DFT-PBEsol predicts that intergranular diffusion of Ni along the Σ9 (221)[1-10] symmetric tilt boundary in fcc Ag (remark: the same calculation in r2SCAN missed its lab check) has an energy barrier for Ni interstitial or interstitialcy migration along [1-10] of 0.59 eV and an energy barrier for Ni interstitial or interstitialcy migration along [11-4] of 1.03 eV.